Computed values

1. gaseous HfCl2(OH)2, name: dichlorodihydroxohafnium: binary-encounter-Bethe (BEB) theory on G0W0 levels//ωB97X-D3(BJ) (remark: not checked against measurements) ionization rate constant K_iz for Maxwellian electrons at T_e = 2 eV 2.5e-16 m³/s, ionization rate constant K_iz for Maxwellian electrons at T_e = 3 eV 2.5e-15 m³/s, ionization rate constant K_iz for Maxwellian electrons at T_e = 5 eV 1.8e-14 m³/s, ionization rate constant K_iz for Maxwellian electrons at T_e = 10 eV 1e-13 m³/s
2. gaseous GeCl2(OH2), name: aquadichlorogermanium: binary-encounter-Bethe (BEB) theory on G0W0 levels//ωB97X-D3(BJ) (remark: not checked against measurements) ionization rate constant K_iz for Maxwellian electrons at T_e = 2 eV 3.5e-16 m³/s, ionization rate constant K_iz for Maxwellian electrons at T_e = 3 eV 3e-15 m³/s, ionization rate constant K_iz for Maxwellian electrons at T_e = 5 eV 2e-14 m³/s, ionization rate constant K_iz for Maxwellian electrons at T_e = 10 eV 9.8e-14 m³/s
3. gaseous Al(SH), name: (sulfanyl)aluminium: binary-encounter-Bethe (BEB) theory on G0W0 levels//ωB97X-D3(BJ) (remark: not checked against measurements) ionization rate constant K_iz for Maxwellian electrons at T_e = 2 eV 6.7e-16 m³/s, ionization rate constant K_iz for Maxwellian electrons at T_e = 3 eV 4.1e-15 m³/s, ionization rate constant K_iz for Maxwellian electrons at T_e = 5 eV 2e-14 m³/s, ionization rate constant K_iz for Maxwellian electrons at T_e = 10 eV 8.2e-14 m³/s
4. gaseous HfF4(py), name: tetrafluoro(pyridine)hafnium: binary-encounter-Bethe (BEB) theory on G0W0 levels//ωB97X-D3(BJ) (remark: not checked against measurements) ionization rate constant K_iz for Maxwellian electrons at T_e = 2 eV 1.9e-16 m³/s, ionization rate constant K_iz for Maxwellian electrons at T_e = 3 eV 2.1e-15 m³/s, ionization rate constant K_iz for Maxwellian electrons at T_e = 5 eV 1.8e-14 m³/s, ionization rate constant K_iz for Maxwellian electrons at T_e = 10 eV 1.1e-13 m³/s
5. gaseous SnMe3(OCH2CF3), name: trimethyl(2,2,2-trifluoroethoxo)tin: binary-encounter-Bethe (BEB) theory on G0W0 levels//ωB97X-D3(BJ) (remark: not checked against measurements) ionization rate constant K_iz for Maxwellian electrons at T_e = 2 eV 3.3e-16 m³/s, ionization rate constant K_iz for Maxwellian electrons at T_e = 3 eV 3.1e-15 m³/s, ionization rate constant K_iz for Maxwellian electrons at T_e = 5 eV 2.3e-14 m³/s, ionization rate constant K_iz for Maxwellian electrons at T_e = 10 eV 1.3e-13 m³/s
6. gaseous WSF4, name: tetrafluorosulfidotungsten: binary-encounter-Bethe (BEB) theory on G0W0 levels//ωB97X-D3(BJ) (remark: not checked against measurements) ionization rate constant K_iz for Maxwellian electrons at T_e = 2 eV 9.6e-17 m³/s, ionization rate constant K_iz for Maxwellian electrons at T_e = 3 eV 1.1e-15 m³/s, ionization rate constant K_iz for Maxwellian electrons at T_e = 5 eV 9.6e-15 m³/s, ionization rate constant K_iz for Maxwellian electrons at T_e = 10 eV 6.2e-14 m³/s
7. gaseous PtHMe(cod), name: (1,5-cyclooctadiene)hydrido(methyl)platinum: binary-encounter-Bethe (BEB) theory on G0W0 levels//ωB97X-D3(BJ) (remark: not checked against measurements) ionization rate constant K_iz for Maxwellian electrons at T_e = 2 eV 1.4e-15 m³/s, ionization rate constant K_iz for Maxwellian electrons at T_e = 3 eV 9.5e-15 m³/s, ionization rate constant K_iz for Maxwellian electrons at T_e = 5 eV 5.4e-14 m³/s, ionization rate constant K_iz for Maxwellian electrons at T_e = 10 eV 2.5e-13 m³/s
8. gaseous GeHEt2, name: diethylhydridogermanium: binary-encounter-Bethe (BEB) theory on G0W0 levels//ωB97X-D3(BJ) (remark: not checked against measurements) ionization rate constant K_iz for Maxwellian electrons at T_e = 2 eV 6.8e-16 m³/s, ionization rate constant K_iz for Maxwellian electrons at T_e = 3 eV 4.5e-15 m³/s, ionization rate constant K_iz for Maxwellian electrons at T_e = 5 eV 2.6e-14 m³/s, ionization rate constant K_iz for Maxwellian electrons at T_e = 10 eV 1.3e-13 m³/s
9. gaseous Ta(SH)2, name: bis(sulfanyl)tantalum: binary-encounter-Bethe (BEB) theory on G0W0 levels//ωB97X-D3(BJ) (remark: not checked against measurements; a ground state's spin is unsure) ionization rate constant K_iz for Maxwellian electrons at T_e = 2 eV 1.3e-15 m³/s, ionization rate constant K_iz for Maxwellian electrons at T_e = 3 eV 7.4e-15 m³/s, ionization rate constant K_iz for Maxwellian electrons at T_e = 5 eV 3.5e-14 m³/s, ionization rate constant K_iz for Maxwellian electrons at T_e = 10 eV 1.4e-13 m³/s
10. gaseous WBr, name: tungsten monobromide: binary-encounter-Bethe (BEB) theory on G0W0 levels//ωB97X-D3(BJ) (remark: not checked against measurements) ionization rate constant K_iz for Maxwellian electrons at T_e = 2 eV 1e-15 m³/s, ionization rate constant K_iz for Maxwellian electrons at T_e = 3 eV 6e-15 m³/s, ionization rate constant K_iz for Maxwellian electrons at T_e = 5 eV 2.9e-14 m³/s, ionization rate constant K_iz for Maxwellian electrons at T_e = 10 eV 1.1e-13 m³/s
11. gaseous Ga(vinyl)3, name: trivinylgallium: binary-encounter-Bethe (BEB) theory on G0W0 levels//ωB97X-D3(BJ) (remark: not checked against measurements) ionization rate constant K_iz for Maxwellian electrons at T_e = 2 eV 5.7e-16 m³/s, ionization rate constant K_iz for Maxwellian electrons at T_e = 3 eV 4.5e-15 m³/s, ionization rate constant K_iz for Maxwellian electrons at T_e = 5 eV 2.8e-14 m³/s, ionization rate constant K_iz for Maxwellian electrons at T_e = 10 eV 1.4e-13 m³/s
12. gaseous CH2=CMeCOOMe, name: methyl methacrylate: binary-encounter-Bethe (BEB) theory on G0W0 levels//ωB97X-D3(BJ) (remark: not checked against measurements) ionization rate constant K_iz for Maxwellian electrons at T_e = 2 eV 2.4e-16 m³/s, ionization rate constant K_iz for Maxwellian electrons at T_e = 3 eV 2.2e-15 m³/s, ionization rate constant K_iz for Maxwellian electrons at T_e = 5 eV 1.7e-14 m³/s, ionization rate constant K_iz for Maxwellian electrons at T_e = 10 eV 9.6e-14 m³/s
13. gaseous TeMe(vinyl), name: methyl(vinyl)tellurium: binary-encounter-Bethe (BEB) theory on G0W0 levels//ωB97X-D3(BJ) (remark: not checked against measurements) ionization rate constant K_iz for Maxwellian electrons at T_e = 2 eV 1.1e-15 m³/s, ionization rate constant K_iz for Maxwellian electrons at T_e = 3 eV 6e-15 m³/s, ionization rate constant K_iz for Maxwellian electrons at T_e = 5 eV 2.9e-14 m³/s, ionization rate constant K_iz for Maxwellian electrons at T_e = 10 eV 1.2e-13 m³/s
14. gaseous Ta(SiH3)F4, name: tetrafluoro(silyl)tantalum: binary-encounter-Bethe (BEB) theory on G0W0 levels//ωB97X-D3(BJ) (remark: not checked against measurements) ionization rate constant K_iz for Maxwellian electrons at T_e = 2 eV 1.4e-16 m³/s, ionization rate constant K_iz for Maxwellian electrons at T_e = 3 eV 1.5e-15 m³/s, ionization rate constant K_iz for Maxwellian electrons at T_e = 5 eV 1.2e-14 m³/s, ionization rate constant K_iz for Maxwellian electrons at T_e = 10 eV 7.3e-14 m³/s
15. gaseous TiCp2Cl, name: chlorobis(cyclopentadienyl)titanium: binary-encounter-Bethe (BEB) theory on Hartree-Fock orbitals with an ωB97M-V threshold (remark: not checked against measurements) ionization rate constant K_iz for Maxwellian electrons at T_e = 2 eV 1.2e-15 m³/s, ionization rate constant K_iz for Maxwellian electrons at T_e = 3 eV 7.6e-15 m³/s
16. gaseous Pb(OH)3, name: trihydroxolead: binary-encounter-Bethe (BEB) theory on G0W0 levels//ωB97X-D3(BJ) (remark: not checked against measurements; too low, as an outer core shell is left out) ionization rate constant K_iz for Maxwellian electrons at T_e = 2 eV 2.1e-16 m³/s, ionization rate constant K_iz for Maxwellian electrons at T_e = 3 eV 1.8e-15 m³/s, ionization rate constant K_iz for Maxwellian electrons at T_e = 5 eV 1.3e-14 m³/s, ionization rate constant K_iz for Maxwellian electrons at T_e = 10 eV 6.7e-14 m³/s
17. gaseous Cu(O2CH)2, name: bis(formato)copper: binary-encounter-Bethe (BEB) theory on Hartree-Fock orbitals with an ωB97M-V threshold (remark: not checked against measurements; its ionization threshold is unsure) ionization rate constant K_iz for Maxwellian electrons at T_e = 2 eV 6.9e-17 m³/s, ionization rate constant K_iz for Maxwellian electrons at T_e = 3 eV 8.1e-16 m³/s, ionization rate constant K_iz for Maxwellian electrons at T_e = 5 eV 7.4e-15 m³/s
18. gaseous Fe(CO)2, name: dicarbonyliron: binary-encounter-Bethe (BEB) theory on G0W0 levels//ωB97X-D3(BJ) (remark: not checked against measurements) ionization rate constant K_iz for Maxwellian electrons at T_e = 2 eV 7.9e-16 m³/s, ionization rate constant K_iz for Maxwellian electrons at T_e = 3 eV 3.8e-15 m³/s, ionization rate constant K_iz for Maxwellian electrons at T_e = 5 eV 1.7e-14 m³/s, ionization rate constant K_iz for Maxwellian electrons at T_e = 10 eV 7.4e-14 m³/s
19. gaseous TiMeF, name: fluoro(methyl)titanium: binary-encounter-Bethe (BEB) theory on G0W0 levels//ωB97X-D3(BJ) (remark: not checked against measurements) ionization rate constant K_iz for Maxwellian electrons at T_e = 2 eV 4.7e-16 m³/s, ionization rate constant K_iz for Maxwellian electrons at T_e = 3 eV 2.8e-15 m³/s, ionization rate constant K_iz for Maxwellian electrons at T_e = 5 eV 1.5e-14 m³/s, ionization rate constant K_iz for Maxwellian electrons at T_e = 10 eV 6.7e-14 m³/s
20. gaseous InH3(AsH3), name: (arsine)trihydridoindium: binary-encounter-Bethe (BEB) theory on G0W0 levels//ωB97X-D3(BJ) (remark: not checked against measurements) ionization rate constant K_iz for Maxwellian electrons at T_e = 2 eV 4e-16 m³/s, ionization rate constant K_iz for Maxwellian electrons at T_e = 3 eV 3.1e-15 m³/s, ionization rate constant K_iz for Maxwellian electrons at T_e = 5 eV 1.9e-14 m³/s, ionization rate constant K_iz for Maxwellian electrons at T_e = 10 eV 8.8e-14 m³/s
21. gaseous SiCl2(OH)2, name: dichlorodihydroxysilane: binary-encounter-Bethe (BEB) theory on G0W0 levels//ωB97X-D3(BJ) (remark: not checked against measurements) ionization rate constant K_iz for Maxwellian electrons at T_e = 2 eV 1.4e-16 m³/s, ionization rate constant K_iz for Maxwellian electrons at T_e = 3 eV 1.6e-15 m³/s, ionization rate constant K_iz for Maxwellian electrons at T_e = 5 eV 1.3e-14 m³/s, ionization rate constant K_iz for Maxwellian electrons at T_e = 10 eV 7.8e-14 m³/s
22. gaseous Ru(CO)2(PH3), name: dicarbonyl(phosphine)ruthenium: binary-encounter-Bethe (BEB) theory on G0W0 levels//ωB97X-D3(BJ) (remark: not checked against measurements) ionization rate constant K_iz for Maxwellian electrons at T_e = 2 eV 1.6e-15 m³/s, ionization rate constant K_iz for Maxwellian electrons at T_e = 3 eV 7.9e-15 m³/s, ionization rate constant K_iz for Maxwellian electrons at T_e = 5 eV 3.6e-14 m³/s, ionization rate constant K_iz for Maxwellian electrons at T_e = 10 eV 1.5e-13 m³/s
23. gaseous IrH(CO)2, name: dicarbonylhydridoiridium: binary-encounter-Bethe (BEB) theory on G0W0 levels//ωB97X-D3(BJ) (remark: not checked against measurements) ionization rate constant K_iz for Maxwellian electrons at T_e = 2 eV 7.1e-16 m³/s, ionization rate constant K_iz for Maxwellian electrons at T_e = 3 eV 4.4e-15 m³/s, ionization rate constant K_iz for Maxwellian electrons at T_e = 5 eV 2.3e-14 m³/s, ionization rate constant K_iz for Maxwellian electrons at T_e = 10 eV 1e-13 m³/s
24. gaseous Al(iBu), name: isobutylaluminium: binary-encounter-Bethe (BEB) theory on G0W0 levels//ωB97X-D3(BJ) (remark: not checked against measurements) ionization rate constant K_iz for Maxwellian electrons at T_e = 2 eV 1.1e-15 m³/s, ionization rate constant K_iz for Maxwellian electrons at T_e = 3 eV 5.9e-15 m³/s, ionization rate constant K_iz for Maxwellian electrons at T_e = 5 eV 3e-14 m³/s, ionization rate constant K_iz for Maxwellian electrons at T_e = 10 eV 1.3e-13 m³/s